{"compound": "alumina", "space_group": "P2₁/c, monoclinic", "system": "(001) surface plane, t_film = 5.0 Å", "method": "r2SCAN", "theoretical VBM–CBM gap [eV]": 4.5, "measured": "bulk Al2O3 (α, R-3c): band gap = 8.8 eV (direct)"}
{"compound": "LaInOSe₂", "space_group": "P4/nmm, tetragonal", "system": "(100) surface plane, t_film = 8.2 Å", "method": "HSE06", "theoretical VBM–CBM gap [eV]": 2.4}